First-principles data

* amorphous In-Ga-Zn-O (In:Ga:Zn = 1:1:4), Ga atom (bonded to 4 O; 3.85 Å from the defect) at an O vacancy with one H 4.2 Å away (charge -1; as H on metal; the missing O was bonded to 4 Zn; the metals nearest to the vacant site are Zn at 1.5 Å, Zn at 1.7 Å, In at 2.1 Å, Zn at 2.7 Å and Zn at 3.3 Å): r²SCAN (remark: such values missed their lab check; a learned potential made the glass; it may ionize in a larger cell; metals trap two of the electrons, and in HSE06 such forms are almost never as stable as charge +1) ⁷¹Ga quadrupolar coupling constant C_Q -13.7 MHz, EFG asymmetry parameter η 0.59
* reaction SiHCl3* → SiHCl2* + Cl* on Si-terminated C54-TiSi2(111) precovered with 3.9 (Cp) per nm², simulation cell of 1.82 nm² in the surface plane: harmonic transition-state theory on optB88-vdW//rev-vdW-DF2 (remark: the same calculation in rev-vdW-DF2 missed its lab check on clean surfaces' barriers; the layer has a lower arrangement that the search missed) log10 of the rate constant of the forward reaction in s⁻¹ at 200 °C -9.1, log10 of the rate constant of the forward reaction in s⁻¹ at 300 °C -5.4, log10 of the rate constant of the forward reaction in s⁻¹ at 400 °C -2.9, common logarithm of the reaction probability per surface collision from the gas phase at 300 °C, layer blocking not included -17.1